When the elementary step Ru(PF3)5* → Ru(PF3)4* + PF3* on Ru(0001) at an O precoverage of 5.0 nm⁻² (1.59 nm² cell) is calculated with optB88-vdW//rev-vdW-DF2 (remark: the same calculation in rev-vdW-DF2 missed its lab check on clean surfaces' barriers; the barrier may be too high, as the path starts above the reactants' lowest state; further bonds break past the saddle), the activation barrier from the adsorbed reactant is 1.56 eV and the energy of the transition state relative to the gas-phase reactant is 0.64 eV.